{"compound": "Zn2LaPN4", "space_group": "I-42m", "system": "free carriers (electrons)", "method": "r2SCAN + spin-orbit coupling", "600 K Seebeck coefficient when doped to 1e+18 carriers per cubic centimeter [μV/K]": -445, "600 K Seebeck coefficient when doped to 1e+19 carriers per cubic centimeter [μV/K]": -252, "600 K Seebeck coefficient when doped to 1e+20 carriers per cubic centimeter [μV/K]": -95}
{"compound": "RbAuS2O8", "space_group": "P-1", "system": "free carriers (electrons)", "method": "r2SCAN + spin-orbit coupling", "remark": "The electrons are so heavy that they may hop rather than move in bands, which the calculation assumes", "600 K Seebeck coefficient when doped to 1e+18 carriers per cubic centimeter [μV/K]": -806, "600 K Seebeck coefficient when doped to 1e+19 carriers per cubic centimeter [μV/K]": -608, "600 K Seebeck coefficient when doped to 1e+20 carriers per cubic centimeter [μV/K]": -409, "600 K Seebeck coefficient when doped to 1e+21 carriers per cubic centimeter [μV/K]": -204}